First-principles data

Q: What does HSE06 give for the (Mg_Hf + Sr_Hf) complex in ordered Hf0.5Zr0.5O2 (Pc, no. 7) (alloy with ordered site occupancies, energetically preferred defect structure taken separately for each charge) (remark: not checked against measurements)?
A: The change in formation energy at a hydrostatic volume change of -1.5% (charge 0) is 244 meV, the change in formation energy at a hydrostatic volume change of +1.5% (charge 0) is -253 meV, the change in formation energy at -2% biaxial strain in the (001) plane (charge 0) is 76 meV, the change in formation energy at +2% biaxial strain in the (001) plane (charge 0) is -194 meV, the change in formation energy at -1% strain under uniaxial stress along [100] (charge 0) is 4 meV and the change in formation energy at +1% strain under uniaxial stress along [100] (charge 0) is -8 meV.

Task: estimate the r²SCAN result for Cl-substituted cubic ZnS (F-43m) ([Cl] = 4.0×10²⁰ cm⁻³, 1.56% of S sites) (periodic charge-neutral doping, pristine r2SCAN lattice constants) (remark: not checked against measurements).
Answer: change from spin-orbit coupling in the Fermi level's depth in the band (undoped host with as many electrons in rigid bands) 0.000 eV

Task: estimate the r²SCAN result for Os_B in NbB2 (P6/mmm, no. 191) (remark: not checked against measurements; the ideal crystal is unstable in this method).
Answer: solution energy (against bulk Os and bulk B) 3.49 eV

Q: What does HSE06 on r2SCAN geometries give for an O atom (bonded to 3 In and 1 Ga; 2.99 Å from the defect) (the lower in coupling of 2 such) at an O vacancy (charge 0; the missing O was bonded to 3 In and 1 Ga; nearest metals In at 1.9 Å, In at 2.1 Å, In at 2.4 Å, Ga at 2.4 Å and Ga at 3.7 Å) in amorphous 3:2:1 indium-gallium-zinc oxide (remark: such values missed their lab check; a learned potential made the glass; it may ionize in a larger cell)?
A: The quadrupole coupling C_Q of ¹⁷O is -2.21 MHz.

Q: What does rev-vdW-DF2 give for Cu diffusion along the coincidence interface of Ru(0001) with two sheets of graphene (lattice-matched at 13:16 surface cells with a 13.9° twist, mismatch strain of -1% and -1% taken up by graphene) (remark: the same calculation in r2SCAN missed its lab check; an idealized interface)?
A: The migration barrier of the pair of substitutional Cu and a vacancy on Ru sites (along [2-1-10]) is 2.07 eV and the migration barrier of the pair of substitutional Cu and a vacancy on Ru sites (along [01-10]) is 2.07 eV.

Task: estimate the PBEsol ΔSCF on HSE06 geometries result for a Si atom (bonded to 3 Si at 2.40 to 2.46 Å; 0.0 Å from the defect's centre; 0.2 Å into the Si from the Si/SiO2 interface at the channel's upper face) at a Si dangling bond (backed by three Si) (charge -1; 0.2 Å into the Si from the Si/SiO2 interface at the channel's upper face) in a stack of Si(001)/SiO2/Al2O3 stack (remark: atoms' shifts narrowly missed their lab check; one small model of the interface; the frozen core made Si's shifts 12% too large in test molecules).
Answer: core-level Si 2p binding-energy shift (relative to the mean line inside the Si without the defect) -1.05 eV, initial-state part of the Si 2p shift (relative to the mean line inside the Si without the defect) -1.01 eV and final-state (screening) part of the Si 2p shift (relative to the mean line inside the Si without the defect) -0.04 eV

Q: What does LC-ωPBE-D3(BJ)/SMD//B3LYP-D4 give for Si-O bond breaking by HF2⁻(aq) in SiO2 modeled as a Si(OSiH3)(OH)2-OSiH3 cluster (with 6 extra explicit water molecules and 1 M etchant, via an associative route) (remark: this method missed its lab check; in ωB97M-V/SMD it lies below a neighboring minimum, so is no barrier from that side)?
A: The Gibbs energy of the second transition state relative to the separated reactants (H transfer, 25 °C) is 39.1 kJ/mol.

Task: estimate the B3LYP-D4/C-PCM with no outer waters result for [ReO3(C6H5O2)(H2O)]⁰(aq) (distorted octahedral, singlet, ligand bound by 1 phenolic O and 1 phenolic OH, protonated at coordinated phenolic O; ligand, in any protonation state: catecholate).
Answer: O-H bond length of the most positive H 0.973 Å, zero-point energy 350.9 kJ/mol and coordination number of Re 6

Q: What does r2SCAN+rVV10 give for the etch step CH3F(g) → CH3 (on 3 Ti) + F (on 3 Ti) (CH3F breaking its C-F bond) on adsorbate-free TiN(111) ending in a top layer of Ti (0.93 nm² surface cell) (remark: r2SCAN+rVV10's magnetism here may be an artefact)?
A: The F-C distance at the transition state (a bond that the reaction breaks) is 1.67 Å and the lower bound on the transition state's imaginary frequency is 836 cm-1.

Q: What does r2SCAN ΔSCF on r2SCAN+rVV10 geometries give for a surface Hf atom (bonded to 6 O, and to F of the adsorbate; 3.3 Å below the adsorbate-free surface's top heavy atom) beside intact adsorbed CH3F on amorphous HfO2 bearing 6.7 OH groups per square nanometer (adsorption density 0.84 nm⁻²) (remark: its lab check passed, but had no case like this; one small patch, and a learned potential made the glass; its calibration, in a metal, may not carry over; less sure for a transition metal in a compound)?
A: The core-level Hf 4f7/2 binding energy (from the vacuum level of the adsorbate-free surface, calibrated to one measured line) is 20.85 eV.

Q: What does LC-ωPBE give for a C dangling bond (backed by three Si, a C adatom on the hollow site) near the interface of SiO2 on the polar faces of 4H-SiC (model 4) (0.5 Å into the amorphous SiO2 from interface 1, the Si face, (0001), of 4H-SiC against SiO2, total charge 0, reaction: C• + H2 → C-H + H) (remark: one path at one site in one model; the same calculation in HSE06 missed its lab check)?
A: The reaction energy from separated reactants to separated products is -0.20 eV.

Task: estimate the BEEF-vdW on rescaled rev-vdW-DF2 geometries result for Sc_Co in FM Co(0001) (site depth 1.9 Å) (remark: the same calculation in rev-vdW-DF2 missed its lab check on pure metals).
Answer: substitution energy (Sc taken from solid Sc, Co returned to ferromagnetic solid Co) 0.06 eV and segregation energy (from the like site 4.0 Å deep, negative if this site is favored) -0.06 eV

Q: What does HSE06 give for an N vacancy with added O near the interface of Si3N4 on the polar faces of GaN (1.4 Å into the amorphous Si3N4 from interface 2, the N face, (000-1), of GaN against Si3N4) (remark: one site in one model; not checked against measurements)?
A: The passivation reaction energy (negative if exothermic) exchanging atoms with O2 molecules (Fermi level at mid-gap of GaN) is -4.80 eV and the passivation reaction energy (negative if exothermic) from H2O, releasing H2 (Fermi level at mid-gap of GaN) is -2.19 eV.

Q: What does r²SCAN give for V (Im-3m, no. 229) (stretched along [111], otherwise unconstrained) (remark: past the first instability in r2SCAN)?
A: The volume change (at 42.5% tensile strain) is 14.0 %.

Q: What does LDA on r2SCAN+rVV10 geometries give for a shorted metal-ferroelectric-metal structure of Pca2_1 ZrO2(001) with Ti-terminated TiN(111) as top and bottom electrodes (8 cation planes thick, rock-salt TiN strained to fit the film, abrupt single-domain model, polarization counted from cubic fluorite, with 1/2 H added for each outermost cation at its top interface, polarized away from the top interface) (remark: the same calculation in HSE06 missed its lab check; a band edge is near the Fermi level in r2SCAN+rVV10, so carriers may spill into the film; electrons in the film probably pin an interface's barrier)?
A: The electron barrier (interface that the polarization points away from) is 0.59 eV, the electron barrier (interface that the polarization points toward) is 0.26 eV, the hole barrier (interface that the polarization points away from) is 3.24 eV and the hole barrier (interface that the polarization points toward) is 3.56 eV.

Q: What does harmonic transition-state theory on r2SCAN+rVV10//rev-vdW-DF2 give for the reaction Al(acac)* → Al* + acac* on Al-terminated NiAl(100) (acac: acetylacetonate) (remark: the same calculation in rev-vdW-DF2 missed its lab check on barriers; DFT didn't follow the whole path)?
A: The log10 of the forward rate constant in s⁻¹ (200 °C) is 7.1, the log10 of the forward rate constant in s⁻¹ (300 °C) is 8.2, the log10 of the forward rate constant in s⁻¹ (400 °C) is 8.9 and the log10 of the backward rate constant in s⁻¹ (300 °C, per site at unit coverages) is 2.8.

Task: estimate the TASK on r2SCAN geometries result for oxygen-doped AlAs (F-43m) with a dopant concentration of 3.4×10²⁰ atoms/cm³ (1.56% of the arsenic replaced) (non-SOC calculation, ordered array of charge-neutral dopants, undoped r2SCAN cell parameters, dopant point group 3m) (remark: not checked against measurements).
Answer: magnetic moment per dopant 1 μB, magnetic moment on O 0.04 μB and magnetic moment on O's neighbors 0.22 μB

Q: What does rev-vdW-DF2//r2SCAN+rVV10 give for hydroxylated anatase TiO2(001), with 4.7 terminal OH per nm², after adsorbing 4.7 HF per nm² (1.28 nm² cell) (remark: a rebuilt layer, which a real surface needn't reach)?
A: The shift of the vacuum level from the unmodified surface (against the potential deep in the slab) is -0.75 eV.

Q: What does ωB97M-V/SMD//B3LYP-D4 with no outer waters give for [WO(C6H6O7)(OH)(H2O)]⁰(aq) (distorted octahedral, doublet, ligand bound by 1 alcohol OH and 2 carboxyl O, protonated at carboxyl O and coordinated alcohol O; ligand, in any protonation state: citrate)?
A: The HOMO energy is -8.334 eV, the LUMO energy (may be a diffuse state) is 0.009 eV, the continuum solvation energy is -200.1 kJ/mol and the dipole moment is 16.90 D.

Q: What does harmonic transition-state theory on optB88-vdW//rev-vdW-DF2 give for the reaction Cu(dmap)* → Cu(CH3N(CH3)CH2C(CH3)O)* + H* on Al/Cu-terminated η2-CuAl(001) (axes b < c < a) (dmap: 1-dimethylamino-2-propoxide) (remark: the same calculation in rev-vdW-DF2 missed its lab check on barriers; the barrier may be too low, as DFT didn't follow the whole path)?
A: The log10 of the forward rate constant in s⁻¹ (200 °C) is -0.3, the log10 of the forward rate constant in s⁻¹ (300 °C) is 2.1, the log10 of the forward rate constant in s⁻¹ (400 °C) is 3.8 and the log10 of the backward rate constant in s⁻¹ (300 °C, per site at unit coverages) is 3.9.

Q: What does r2SCAN with half a core hole give for an O atom (neighbours In at 2.07 Å (which has 5 O), In at 2.13 Å (6 O), In at 2.17 Å (5 O), In at 2.25 Å (5 O)) in In-Zn-O in the amorphous phase (In:Zn at. ratio 2:1) (quenched, defect-free, sample ID 6, 1 eV broadening applied, energy calibrant: measured ZnO peak) (remark: such values missed their lab check; a learned potential made the glass)?
A: The onset of the O K-edge absorption (where the cross-section reaches 0.25 Mb) is 531.46 eV, the centroid of the O K-edge absorption (over 528 to 548 eV) is 538.77 eV, the peak energy of the O K-edge absorption (1st of 4 peaks) is 533.1 eV, the peak energy of the O K-edge absorption (2nd of 4 peaks) is 537.7 eV, the peak energy of the O K-edge absorption (3rd of 4 peaks) is 540.4 eV and the peak energy of the O K-edge absorption (4th of 4 peaks) is 543.9 eV.

Task: estimate the ωB97M-V without VV10//ωB97X-D3(BJ) result for gaseous Zr(NMe2)3(SMe) (name: tris(dimethylamido)(methanethiolato)zirconium) (remark: not checked against measurements).
Answer: mean static electronic polarizability 27.6 Å³

Task: estimate the RPBE on r2SCAN geometries result for vacancy-assisted Zn migration in NiSi2 (Fm-3m, no. 225) (replacing silicon, with a silicon-site vacancy as its partner) (remark: not checked against measurements).
Answer: solute-vacancy binding energy (positive if they attract) -0.17 eV

Q: What does ωB97X-D3(BJ) give for an intermediate of the gas-phase ligand exchange Ta(CH3O)5 + SiH3N(CH3)2 → Ta(N(CH3)2)(CH3O)4 + SiH3OCH3 (spin singlet, original and newly formed bonds coexisting)?
A: The Si-O distance (bond that the reaction forms) is 1.98 Å and the Si-O Mayer bond order (bond that the reaction forms) is 0.46.

Q: What does r2SCAN+rVV10 give for the band of the Si-C stretch of CH3 bonded to Si (mixed with the rock of CH3 bonded to Si; the higher in wavenumber of 2 such; one mode per cell) at the reacting site after the step SiMe3* → SiMe2* + Me* (earlier: SiMe3(NMe2) dissociates at its bond to NMe2) on clean Ru(0001) (cell area 1.0 nm²) (remark: not checked against measurements; the product may have lower forms)?
A: The infrared intensity (per cell, field normal to the surface) is 1.9 km/mol.

Task: estimate the HSE06+rVV10 on r2SCAN+rVV10 geometries result for one Li atom on free-standing monolayer 1H-MoS2 with one S vacancy in the upper face, at 6% biaxial tension (remark: not checked against measurements).
Answer: barrier to pass through the sheet from where it lands (from above) 1.08 eV and barrier to pass through the sheet from where it lands (from below) 1.43 eV

Q: What does r2SCAN on HSE06 geometries give for Pd_Zr in monoclinic ZrO2 (P21/c, no. 14) (charge +2, spin 1, about C1 symmetry, nucleus: O with 1 Pd at 1.99 Å and 2 Zr at 2.33 to 2.45 Å, with the most spin) (remark: a lower, rearranged state exists)?
A: The quadrupole coupling eQVzz/h of ¹⁷O is -9.09 MHz and the net spin on the atom (in its Voronoi cell) is 0.772 electrons.

Q: What does HSE06 give for interstitial oxygen close to the interface of amorphous Al2O3 with the (001) face of In2O3 in the bixbyite structure (site 2.7 Å deep on the a-Al2O3 side of interface 2, coordination 1 Al + 1 In + 1 O for q = +2, 2 Al + 2 In for q = -2) (remark: one site in one model)?
A: The net spin moment (charge state 0) is 0.00 μB, the length of the O atom's shortest bond, to O (charge state 0) is 1.467 Å and the intrinsic atomic orbital (IAO) charge of the O atom (charge state 0) is -0.44 e.

Q: What does LAK ΔSCF on r2SCAN geometries give for a Ga atom (neighbours O at 1.83, 1.85 and 1.87 Å; H at 1.55 Å; nearest metal Ga at 3.08 Å; 1.55 Å from the defect) at an O vacancy holding one H (charge -1; as H on metal; the missing O was bonded to 3 Ga and 1 Zn; nearest metals Ga at 1.6 Å, Ga at 1.7 Å, Ga at 2.3 Å, Zn at 2.6 Å and Ga at 3.4 Å) in Ga-Zn-O in the amorphous phase (Ga:Zn at. ratio 5:1) (remark: not checked against measurements; a learned potential made the glass; metals trap two of the electrons; without the cell's charged background, about 0.2 eV higher per unit of positive charge)?
A: The core-level Ga 2p binding-energy shift (relative to its element's mean in the defect-free film) is -0.38 eV.

Task: estimate the HSE06+D3(BJ) result for interstitial O near the interface of amorphous SiO2 on monolayer MoS2 (7.8 Å into the amorphous SiO2 from interface 2, bonded to 1 O + 1 Si at charge 0, bonded to 2 Si at charge -2) (remark: one site in one model; shallow levels aren't counted).
Answer: stable charge with the Fermi level at the VBM of monolayer MoS2 0.00 e and stable charge with the Fermi level at the CBM of monolayer MoS2 -2 e

Task: estimate the r2SCAN+rVV10 result for a single adatom of Rh at a step of type A (square microfacet) on Ag(111) (remark: this method missed its lab check on barriers; the adatom is metastable, as it's lower once it enters or rearranges the surface).
Answer: hopping barrier on the upper terrace 0.084 eV, hopping barrier along the step's foot 0.508 eV, barrier for descending the step by a hop, from its upper edge 0.723 eV, Ehrlich-Schwoebel barrier by a hop (descent saddle less terrace saddle) 0.625 eV, barrier for descending the step by exchange, from its upper edge 0.111 eV and Ehrlich-Schwoebel barrier by exchange (descent saddle less terrace saddle) 0.014 eV

Q: What does ωB97M-V/SMD//B3LYP-D4 with 12 explicit outer waters plus a DLPNO-CCSD(T) correction found without them give for [NbO(C2H4NO2)(OH)2(H2O)](aq) + C2H5NO2(aq) = [NbO(C2H4NO2)(C2H5NO2)(OH)2](aq) + H2O (ligand, in any protonation state: glycinate) (remark: not checked against measurements, and ωB97M-V/SMD's mean absolute error on binding constants is 2.5 log units)?
A: The log10 of the equilibrium constant at 25 °C is 2.8.